Calculated properties

vacant O site near the boundary between non-crystalline ZrO2 and non-crystalline Al2O3, 0.1 Å into the amorphous Al2O3 from interface 1, at a site bonded to 1 Al + 2 Zr by HSE (remark: one site in one model; the glass itself may hold the carrier; the defect moves or rebonds away from this site; a lower structure may be missing; this method missed its lab check) -> thermodynamic transition level ε(+2/+1) relative to the valence band maximum of amorphous ZrO2 4.51 eV, trap level (+2/+1) below EC of a-ZrO2 0.56 eV, thermodynamic transition level ε(+2/+1) relative to the valence band maximum of amorphous Al2O3 4.55 eV, trap level (+2/+1) below EC of a-Al2O3 0.89 eV